Computed values

Q: What does ωB97M-V/SMD//B3LYP-D4 with no outer waters give for aqueous [Ru(C5H7O2)(OH)3(H2O)] (octahedral, triplet, ligand bound by 2 carbonyl O; ligand, in any protonation state: acetylacetonate)?
A: The IAO net charge q(Ru) is 1.65 e, the intrinsic atomic orbital charge on the acetylacetonate ligand is -0.35 e, the average IAO charge per hydroxide ligand is -0.50 e, the net charge on the water ligand from IAO population analysis is 0.20 e, the intrinsic atomic orbital (IAO) charge of the most positive hydrogen is 0.444 e and the atomic spin population of ruthenium is 1.60.